Crystal; Space group; System; Theory; Remark; Result
α-quartz SiO2; P3221; C substituting for O next to a K interstitial, charge +1, spin 1, about C1 symmetry, nucleus: O with 2 Si at 1.61 to 1.62 Å, 2.71 Å from the atom with the most spin; r2SCAN on HSE06 geometries; in a test radical the isotropic part was over 25% off the all-electron value; "¹⁷O hyperfine coupling (Axx + Ayy + Azz)/3 -10.2 MHz; uniaxial hyperfine constant b of the oxygen-17 nucleus (A∥ = a + 2b) -3.55 MHz"
monoclinic HfO2; -; Sn substituting for Hf next to a Li interstitial, charge 0, spin 1/2, about C1 symmetry, nucleus: O with 2 Hf at 2.03 to 2.12 Å, 1 Sn at 2.18 Å and 1 Li at 2.21 Å, 2.18 Å from the atom with the most spin; hybrid DFT (HSE06); this charge is never the stable one; "oxygen-17 hyperfine interaction tensor eigenvalue closest to zero -79.1 MHz; ¹⁷O principal hyperfine coupling constant (middle by magnitude) -79.6 MHz; largest-magnitude principal value of the ¹⁷O hyperfine tensor -114 MHz; core correction A1c to the ¹⁷O Fermi-contact hyperfine coupling 8.30 MHz"